Computed values

According to harmonic transition-state theory on rev-vdW-DF2, the reaction CCH2CH2CCCH2CHC* → CCH2CH2CCCHCHC* + H* on Ru(0001) (remark: this method missed its lab check on barriers) has a log₁₀ of the forward rate constant k_f (s⁻¹) at 200 °C of 7.8, a log₁₀ of the forward rate constant k_f (s⁻¹) at 300 °C of 8.8, a log₁₀ of the forward rate constant k_f (s⁻¹) at 400 °C of 9.5 and a log₁₀(k_−1/s⁻¹), reverse step, per site with θ = 1 for each reacting adsorbate, T = 300 °C of 6.0.
At the harmonic transition-state theory on optB88-vdW//rev-vdW-DF2 level, the reaction Mo((CH3)3CN)(N(CH3)2)2* → Mo(N(CH3)2)2* + (CH3)3CN* on Mo(111) (remark: the same calculation in rev-vdW-DF2 missed its lab check on barriers) shows a log₁₀ of the forward rate constant k_f (s⁻¹) at 200 °C of 9.3, a log₁₀ of the forward rate constant k_f (s⁻¹) at 300 °C of 9.9 and a log₁₀ of the forward rate constant k_f (s⁻¹) at 400 °C of 10.4.